r2SCAN predicts that Li₂PbSiS₄ (I4̄2m, No. 121) has a calculated minimum direct energy gap of 2.70 eV. Experiment gives it a band gap of 2.51 eV (tetragonal).
HSE06 gives Ta₃O₆N (Cc, No. 9) a calculated minimum direct energy gap of 3.23 eV.
HSE06 gives BaMgH₄ (Cmcm, No. 63) a calculated minimum direct energy gap of 3.56 eV.
HSE06 gives laurionite-type lead hydroxide iodide a calculated minimum direct energy gap of 3.81 eV.
r2SCAN predicts that sodium magnesium trifluoride (R3c, No. 161) has a calculated minimum direct energy gap of 7.79 eV.
HSE06 predicts that Hg2GeF6 (P-1) has a calculated minimum direct energy gap of 4.08 eV.
HSE06 gives RbKCu₂H₄ (P2/c, No. 13) a calculated minimum direct energy gap of 2.60 eV.
HSE06 predicts that PtSnTe (Pca21) has a calculated minimum direct energy gap of 0.38 eV.